DFT results

At the PBEsol level, Mg₃CTe [No. 221] shows a lattice constant a of 4.460 Å. According to SevenNet-l3i5 (machine-learned potential), Cs₂AgAuO₂ [No. 69] has a transverse speed of sound in a polycrystal of 1.216 km/s and an elastic Debye temperature of 132.7 K.